a-HfO2 with a surface OH coverage of 6.7 per nm², reaction O-H* + RuCp2 → O-Ru(C5H5)* + CpH (RuCp2 = bis(cyclopentadienyl)ruthenium), 1.19 nm² surface unit cell, gas-phase pressure of 10 Pa | transition-state theory on r2SCAN+rVV10 (remark: this method missed its lab check on sticking probabilities; one patch of a glass that a learned potential made) | activation energy for reaction out of the adsorbed state from the Arrhenius equation at 250 °C: 2.07 eV | log10 of the prefactor of the reaction from the adsorbed state in s⁻¹ at 250 °C: 11.8 | lg(k/s⁻¹) for the reaction starting from the adsorbed state, 250 °C: -8.2 | log10(k_rev/s⁻¹) at 250 °C: 6.5 | log10 of the reaction probability per impingement at T = 250 °C: -15.3
a-Al2O3 with a surface OH coverage of 7.2 per nm², reaction O-H* + hexyne → O-(hexyne·H)* (hexyne = 3-hexyne), 1.11 nm² surface unit cell, gas-phase pressure of 10 Pa | transition-state theory on r2SCAN+rVV10 (remark: this method missed its lab check on sticking probabilities; a lower path may exist; includes a surface proton's move; one patch of a glass that a learned potential made; the slab has a lower form) | activation energy for reaction out of the adsorbed state from the Arrhenius equation at 250 °C: 1.62 eV | log10 of the prefactor of the reaction from the adsorbed state in s⁻¹ at 250 °C: 11.1 | lg(k/s⁻¹) for the reaction starting from the adsorbed state, 250 °C: -4.5 | log10(k_rev/s⁻¹) at 250 °C: -0.3 | lg(rf / s⁻¹) per site, reverse reaction excluded, T = 250 °C: -10.0
a-SiO2 with a surface OH coverage of 4.1 per nm², reaction O-H* + CoCp2 → O-Co(C5H5)* + CpH (CoCp2 = bis(cyclopentadienyl)cobalt) at a full inhibitor layer of bis(dimethylamino)dimethylsilane (bound by SiMe2(NMe2)2 + H* → SiC4H12N* + C2H7N; 2.1 per nm²), 1.45 nm² surface unit cell, gas-phase pressure of 10 Pa | transition-state theory on r2SCAN+rVV10 (remark: not checked against measurements; one patch of a glass that a learned potential made; the slab has a lower form; with estimated vibrations) | activation energy for reaction out of the adsorbed state from the Arrhenius equation at 250 °C: 2.47 eV | log10 of the prefactor of the reaction from the adsorbed state in s⁻¹ at 250 °C: 11.2 | lg(k/s⁻¹) for the reaction starting from the adsorbed state, 250 °C: -12.6 | log10(k_rev/s⁻¹) at 250 °C: 0.0 | kB T² d ln k_des/dT for the gaseous product at 250 °C: 0.62 eV | log10(ν_des / s⁻¹) of the gaseous product at 250 °C: 18.7
bare ruthenium(0001), reaction HfCp(NMe2)3 → C11H22HfN3* + H* (by C-H scission; HfCp(NMe2)3 = (cyclopentadienyl)tris(dimethylamido)hafnium) at a full inhibitor layer of isopropanol (bound by iPrOH → C3H7O* + ½ H2; 3.8 per nm²), 1.57 nm² surface unit cell, gas-phase pressure of 10 Pa | transition-state theory on r2SCAN+rVV10 (remark: not checked against measurements; the inhibitors move aside, over an unknown barrier; with estimated vibrations) | activation energy for reaction out of the adsorbed state from the Arrhenius equation at 250 °C: 0.78 eV | log10 of the prefactor of the reaction from the adsorbed state in s⁻¹ at 250 °C: 8.4 | lg(k/s⁻¹) for the reaction starting from the adsorbed state, 250 °C: 0.9 | log10(k_rev/s⁻¹) at 250 °C: 6.1 | log10 of the reaction probability per impingement at T = 250 °C: -12.9
amorphous Si3N4 with surface densities of 4.3 NH2 and 4.3 NH per nm², reaction N-H* + Hf(NO3)4 → N-Hf(NO3)3* + HNO3 at a full inhibitor layer of acetic acid (bound by AcOH + NH2* → C2H3O2* + NH3; 4.3 per nm²), 1.16 nm² surface unit cell, gas-phase pressure of 10 Pa | transition-state theory on r2SCAN+rVV10 (remark: not checked against measurements; from a constrained structure, not a true saddle; its edge-sharing tetrahedra may be unusually reactive; one patch of a glass that a learned potential made; the slab has a lower form; with estimated vibrations) | activation energy for reaction out of the adsorbed state from the Arrhenius equation at 250 °C: 1.69 eV | log10 of the prefactor of the reaction from the adsorbed state in s⁻¹ at 250 °C: 13.1 | lg(k/s⁻¹) for the reaction starting from the adsorbed state, 250 °C: -3.2 | log10(k_rev/s⁻¹) at 250 °C: 12.4 | log10 of the reaction probability per impingement at T = 250 °C: -11.5
bare tungsten(110), reaction Hf(OtBu)4 → C16H35HfO4* + H* (by C-H scission; Hf(OtBu)4 = tetrakis(tert-butoxo)hafnium) at a full inhibitor layer of acetic acid (bound by AcOH → C2H3O2* + ½ H2; 7.4 per nm²), less one molecule per cell,, 1.48 nm² surface unit cell, gas-phase pressure of 10 Pa | transition-state theory on rev-vdW-DF2//r2SCAN+rVV10 (remark: not checked against measurements; a higher saddle may lie on the way; with estimated vibrations) | activation energy for reaction out of the adsorbed state from the Arrhenius equation at 250 °C: 3.19 eV | lg(k/s⁻¹) for the reaction starting from the adsorbed state, 250 °C: -21.0 | log10 of the reaction probability per impingement at T = 250 °C: -38.0
TiN(100) (clean surface), reaction [C4H9S]* + Mo(cht)(CO)3 → [C4H9S]Mo(cht)(CO)2* + CO (Mo(cht)(CO)3 = tricarbonyl(cycloheptatriene)molybdenum) at a full inhibitor layer of butanethiol (bound by BuSH → C4H9S* + ½ H2; 5.6 per nm²), less one molecule per cell,, 1.78 nm² surface unit cell, gas-phase pressure of 10 Pa | transition-state theory on r2SCAN+rVV10 (remark: not checked against measurements; a higher saddle may lie on the way; from a constrained structure, not a true saddle; the reference layer relaxed to a lower form; the true top may be higher; with estimated vibrations) | activation energy for reaction out of the adsorbed state from the Arrhenius equation at 250 °C: 2.85 eV | log10 of the prefactor of the reaction from the adsorbed state in s⁻¹ at 250 °C: 10.8 | lg(k/s⁻¹) for the reaction starting from the adsorbed state, 250 °C: -16.7 | log10 of the reaction probability per impingement at T = 250 °C: -30.2
bare copper(111), reaction Hf(NEtMe)4 → C12H31HfN4* + H* (by C-H scission; Hf(NEtMe)4 = tetrakis(ethylmethylamido)hafnium) at a full inhibitor layer of butanethiol (bound by BuSH → C4H9S* + ½ H2; 6.1 per nm²), 1.48 nm² surface unit cell, gas-phase pressure of 10 Pa | transition-state theory on optB88-vdW//r2SCAN+rVV10 (remark: not checked against measurements; a surface atom is drawn up, over an unknown barrier; from a constrained structure, not a true saddle; with estimated vibrations) | activation energy for reaction out of the adsorbed state from the Arrhenius equation at 250 °C: 2.96 eV | lg(k/s⁻¹) for the reaction starting from the adsorbed state, 250 °C: -16.1 | log10 of the reaction probability per impingement at T = 250 °C: -29.5